First-principles data

According to DFT (PBEsol), a slab model of the (0001) surface of tantalum disilicide (TaSi2) (about 9 Å thick) has a lattice constant a of 4.769 Å, a lattice constant b of 8.261 Å, a mean distance to the nearest neighbour of 2.578 Å and a height between the outermost atoms of 6.717 Å.
According to DFT (PBE), B1 germanium carbide has a lattice constant a of 4.380 Å, a density of 6.689 g/cm³, a mean distance to the nearest neighbour of 2.190 Å and a mean distance from Ge to its 6 nearest neighbours of 2.190 Å.